DFT results

With SevenNet-l3i5 (machine-learned potential), we obtain for a sheet of MoVS4 (+0.8% uniaxial strain in its plane, at right angles to a shortest lattice vector) an E$_{strain}$ of 0.507 meV atom⁻¹ and a uniaxial stress (tension positive) of 0.706 N/m.
With GFN1-xTB (tight binding), we obtain for ordered AlP$_{0.25}$As$_{0.75}$ in Amm2, No. 38 (applied [001]–[010] shear of +1.8%) an E$_{strain}$ of 0.899 meV atom⁻¹ and a tangential stress of 0.741 GPa.